Pd2AuIn4 in C2/m
functional: r2SCAN
formation energy: -0.42 eV per atom

In5GaP2As4 in P4mm
functional: TM
remark: doubtful: it includes the strain energy of another functional's geometry
formation energy: -0.03 eV per atom

HfZr2TiS8 in C222
functional: LDA
remark: doubtful: it includes the strain energy of another functional's geometry
formation energy: -1.51 eV per atom

Ti3Mn2Pd in P4/mmm
functional: r2SCAN
formation energy: -0.33 eV per atom

calcium zirconate in I4/mcm
functional: r2SCAN
formation energy: -3.58 eV per atom
lab value: CaZrO3 (perovskite, Pnma): formation enthalpy = -1766.9 kJ/mol (298.15 K)

Fe2Pt3Ni7 in C2/m
functional: r2SCAN
formation energy: -0.19 eV per atom

Li2TeCl6 in P-31m, ordered P-31m structure with 33% unlike-atom pairs
functional: HSE06+D3(BJ)
remark: doubtful: it includes the strain energy of another functional's geometry
formation energy: -0.85 eV per atom

KLiTlP in R3m
functional: RPA@r²SCAN
remark: doubtful: it includes the strain energy of another functional's geometry
formation energy: -0.41 eV per atom